Computed values

Q: What does HSE give for phosphorus on the nitrogen site in wurtzite indium(III) nitride in No. 186 (remark: this charge state isn't settled)?
A: The d_min(P–In), q = +1 is 2.46 Å and the P dopant offset from the lattice site at q = +1 is 0.07 Å.